Calculated properties

HSE06 hybrid DFT predicts that K2Mo2O7 (C2/m) has a calculated least direct gap of 5.55 eV and a calculated band gap with spin-orbit coupling of 5.50 eV.